{"compound": "ordered CdTe0.75Se0.25", "space_group": "P-43m, No. 215", "method": "r2SCAN+rVV10", "D_calc [g/cm3]": 5.74, "formation energy with respect to competing phases [meV per atom]": 11, "cohesive energy per atom [eV per atom]": 2.50}
{"compound": "LiCu2Mn6Te9", "space_group": "Imm2", "method": "r2SCAN meta-GGA", "D_calc [g/cm3]": 5.04, "formation energy with respect to competing phases [meV per atom]": 71, "cohesive energy per atom [eV per atom]": 3.19, "density of states at the Fermi level [per eV per atom]": 0.36}
{"compound": "ZnFeOF3", "space_group": "P2_1/m, No. 11", "method": "r2SCAN+U", "D_calc [g/cm3]": 4.58, "formation energy with respect to competing phases [meV per atom]": 92}
{"compound": "PbBiCrTiO6", "space_group": "R3, No. 146", "method": "r2SCAN+U", "D_calc [g/cm3]": 8.38}
{"compound": "ordered CdSe0.5S0.5", "space_group": "P-4m2, No. 115", "method": "r2SCAN meta-GGA", "D_calc [g/cm3]": 5.15, "formation energy with respect to competing phases [meV per atom]": 7, "cohesive energy per atom [eV per atom]": 2.69}
{"compound": "β-ZrSi", "space_group": "Cmcm", "method": "r2SCAN meta-GGA", "D_calc [g/cm3]": 5.62, "formation energy with respect to competing phases [meV per atom]": -103, "cohesive energy per atom [eV per atom]": 6.16, "density of states at the Fermi level [per eV per atom]": 0.24, "experiment": "ZrSi (phase not stated): density 5.65 g/cm³ (X-ray)"}
{"compound": "TiRu4BeSi2", "space_group": "I4_1/amd, No. 141", "method": "r2SCAN meta-GGA", "D_calc [g/cm3]": 8.68, "formation energy with respect to competing phases [meV per atom]": 5, "cohesive energy per atom [eV per atom]": 6.13, "density of states at the Fermi level [per eV per atom]": 0.43}
{"compound": "Fe3Co2Al", "space_group": "P4/mmm", "method": "r2SCAN meta-GGA", "D_calc [g/cm3]": 7.51, "formation energy with respect to competing phases [meV per atom]": 32, "cohesive energy per atom [eV per atom]": 4.74, "density of states at the Fermi level [per eV per atom]": 0.42}